Computed values

polar orthorhombic (Pca21) HfO2 (in-plane lattice fixed to the polar phase's (111) plane at +2% biaxial strain, most stable orientation of this phase) was studied in DFT-PBEsol (remark: not checked against measurements), where its energy relative to the polar Pca21 film equals 0.0 meV per formula unit.
Within DFT-r2SCAN, Pca2₁ HfO2 with 3.12% Ba on cation sites, compensated by vacancies on 1.56% of O sites (coherent with the (001) plane of the polar phase at -2% biaxial strain, in its own most stable orientation, one SQS supercell (Hf31BaO63)) (remark: not checked against measurements) is found to have an energy relative to the polar Pca21 film of -22.2 meV per formula unit.